Simulation summary

Task: estimate the harmonic transition-state theory on optB88-vdW//rev-vdW-DF2 result for the elementary step C2H6* → C2H5* + H* on the N-terminated (10-11) surface of ε-phase TaN (remark: the same calculation in rev-vdW-DF2 missed its lab check on barriers).
Answer: log10 of the forward rate constant in s⁻¹ at 200 °C 9.9, log10 of the forward rate constant in s⁻¹ at 300 °C 10.4, log10 of the forward rate constant in s⁻¹ at 400 °C 10.7, log10 of the reverse reaction rate per site in s⁻¹ at unit coverages and 300 °C 2.6 and log10 of the probability of reaction per surface impingement from the gas at 300 °C -0.2

Q: What does PBEsol on r2SCAN geometries give for the model's 36 Ti atoms bonded to six N in the electrode in a stack of monoclinic ZrO2(010) between TiN(001) electrodes (remark: atoms' shifts narrowly missed their lab check; one small model of the interface; the stack has a lower, rebuilt form; the stack's own moments are left out)?
A: The mean ΔEB(Ti 2p) (initial state, relative to the electrode-interior mean) is -0.10 eV, the minimum initial-state ΔEB(Ti 2p) relative to the mean EB inside the electrode is -0.23 eV and the max. initial-state Ti 2p BE shift vs. the mean BE inside the electrode is 0.04 eV.

Q: What does PBEsol + dilute-defect thermodynamics give for Pd2Si [P-62m] (0.2 at.% excess Si) (remark: the same calculation in r2SCAN missed its lab check on diffusion in compounds; a lower path may exist; may depend on the cell's size; the crystal distorts easily, so it may depend on the cell)?
A: The effective Ea of diffusion by the divacancy mechanism at 300 °C, basal plane, sum of formation and migration energies is 3.90 eV.

Task: estimate the DD-r2SCAN result for a substitutional Pt impurity at the Mg site in MgO [No. 225] (in its lowest form at each charge) (remark: not checked against measurements).
Answer: donor level (+1/0) above Ev 4.23 eV, pressure coefficient of ε(+1/0) − EV 16 meV/GPa and pressure coefficient of the (+1/0) transition level relative to the conduction band, as depth below the CBM 49 meV/GPa